trigonal Ge3Ga3Sb3SeS2 (space group P31m, No. 157); PBEsol+D3(BJ) (remark: doubtful: it relaxed to a cell whose proportions differ from the given one's by over 8%); formation energy referenced to the P3m1 phases of GeGaSbSe and GeGaSbS: -0.893 meV per atom
trigonal Ge3Ga3Sb3Se2S (space group P31m, No. 157); PBEsol+D3(BJ) (remark: doubtful: it relaxed to a cell whose proportions differ from the given one's by over 8%); formation energy referenced to the P3m1 phases of GeGaSbSe and GeGaSbS: -0.966 meV per atom